DFT results

monoclinic HfO2 in P21/c, Nb on Hf's site next to interstitial F, charge +1, spin 1/2, about C1 symmetry, nucleus: Nb with 7 O at 1.90 to 2.28 Å, part of the defect, 3.88 Å from the atom with the most spin | DD-PBE0 on HSE06 geometries | integrated spin magnetization in the atom's Voronoi volume 0.000 electrons
sapphire (Al2O3), Ag_Al defect, charge +1, spin 1/2, about C1 symmetry, nucleus: Ag with 6 O at 1.96 to 2.12 Å, part of the defect and with the most spin | DFT-HSE06 | integrated spin magnetization in the atom's Voronoi volume 0.338 electrons | net s-electron spin within the atom's projector augmented-wave sphere -0.005 electrons | p-orbital spin population in the atom's PAW sphere -0.007 electrons | atomic d spin population ρ_d (PAW sphere) 0.358 electrons
hexagonal La2O3 in P-3m1, Y on La's site next to a vacancy of O, charge +1, spin 1/2, on the O site with 6 La at a mean 2.73 Å, about Cs symmetry, nucleus: La with 6 O at 2.31 to 2.76 Å, 3.89 Å from the atom with the most spin, mean of 2 alike | DFT-HSE06 | integrated spin magnetization in the atom's Voronoi volume 0.118 electrons | net s-electron spin within the atom's projector augmented-wave sphere 0.003 electrons | p-orbital spin population in the atom's PAW sphere 0.008 electrons | atomic d spin population ρ_d (PAW sphere) 0.015 electrons | f-projected spin magnetization within the atom's PAW sphere 0.005 electrons
zinc-blende InP, Mn_In defect, charge -1, spin 5/2, about Td symmetry, nucleus: P with 4 In at 2.55 to 2.57 Å, 4.89 Å from the atom with the most spin, mean of 12 alike | PBEsol on HSE06 geometries | integrated spin magnetization in the atom's Voronoi volume 0.001 electrons